Crystal & Symmetry & System & Functional & Remark & Result \\
\hline
Ga₄Ni₃IrY₂ & P4̄m2, no. 115 & neutral gallium vacancy (V_Ga) (site 3 of 3), 30-atom cell, from the pure elements & DFT (PBEsol) & - & E_form 2.0 eV \\
D022 VPd3 & I4/mmm & Nb substituting for V, 1 in 8 & r2SCAN meta-GGA & doubtful & total spin magnetic moment of the cell 9.367 μ_B \\